Task: estimate the r²SCAN-L result for MoCrAs2 (Pmc2_1) (at 4 GPa).
Answer: DOS within ~0.2 eV of E_F 0.779 states/eV per atom